crystal & symmetry & system & functional & result \\
\hline
AuO$_{2}$Pd & No. 12 & wavelength: 633, thickness: 10 & DFT-r2SCAN & mean ε2 of the transitions between bands from 800 to 2500 nm 22.0 \\
Co$_{5}$Fe$_{4}$ & No. 139 & - & DFT-r2SCAN & mean ε2 of the transitions between bands from 800 to 2500 nm 18.9; mean absorption of a small sphere in water from 700 to 1350 nm 6.0 μm² per μm³; mean absorption of a small sphere in water from 400 to 700 nm 14.7 μm² per μm³ \\
As$_{4}$MgRh$_{6}$ & No. 187 & - & DFT-r2SCAN & mean ε2 of the transitions between bands from 800 to 2500 nm 29.7; mean absorption of a small sphere in water from 700 to 1350 nm 5.5 μm² per μm³; mean absorption of a small sphere in water from 400 to 700 nm 12.6 μm² per μm³ \\
Hg$_{8}$Sm$_{3}$ & No. 166 & - & r²SCAN+rVV10 & mean ε2 of the transitions between bands from 800 to 2500 nm 49.0; mean absorption of a small sphere in water from 700 to 1350 nm 4.1 μm² per μm³; mean absorption of a small sphere in water from 400 to 700 nm 14.6 μm² per μm³ \\
Zr6MnBi2 & P-62m & - & r²SCAN+rVV10 & mean ε2 of the transitions between bands from 800 to 2500 nm 36.6; mean absorption of a small sphere in water from 700 to 1350 nm 4.6 μm² per μm³; mean absorption of a small sphere in water from 400 to 700 nm 14.1 μm² per μm³ \\
CSTi$_{2}$ & No. 194 & - & DFT-r2SCAN & mean ε2 of the transitions between bands from 800 to 2500 nm 36.9; mean absorption of a small sphere in water from 700 to 1350 nm 6.4 μm² per μm³; mean absorption of a small sphere in water from 400 to 700 nm 18.8 μm² per μm³ \\
Bi$_{2}$CoY$_{6}$ & No. 44 & - & r²SCAN+rVV10 & mean ε2 of the transitions between bands from 800 to 2500 nm 24.6; mean absorption of a small sphere in water from 700 to 1350 nm 5.5 μm² per μm³; mean absorption of a small sphere in water from 400 to 700 nm 15.1 μm² per μm³ \\
NdScSi & I4/mmm & - & r²SCAN+rVV10 & mean ε2 of the transitions between bands from 800 to 2500 nm 18.3; mean absorption of a small sphere in water from 700 to 1350 nm 4.6 μm² per μm³; mean absorption of a small sphere in water from 400 to 700 nm 16.5 μm² per μm³ \\